Simulation summary

ThTeF2 in Pmmn | revM06 | calculated smallest direct gap: 3.699 eV
YNa2SbSe4 in P2/m, no. 10 | DD-r2SCANH | calculated smallest direct gap: 2.225 eV
V2PbSrO8 in P-3, no. 147, on the lattice of SrGeV2O8 | CAM-B3LYP+SOC | calculated smallest direct gap: 7.320 eV
Sn2ZrS2Se4 in P3m1, no. 156 | rVV10 | calculated smallest direct gap: 0.768 eV
BaHfSb2O8 in C2/m | HISS | calculated smallest direct gap: 5.352 eV
MgCd3Se2Te2 in P3m1, no. 156 | GLLB-SC | calculated smallest direct gap: 1.270 eV
AgAlSe2 (silver aluminium diselenide) in P3m1, no. 156 | DFT (r2SCAN) | calculated smallest direct gap: 1.582 eV [experiment: AgAlSe2 (chalcopyrite, I-42d): band gap = 2.55 eV]
3R-MoSSe in R3m, -1.5% biaxial strain in the (0001) plane | DFT (LDA) | calculated smallest direct gap: 1.725 eV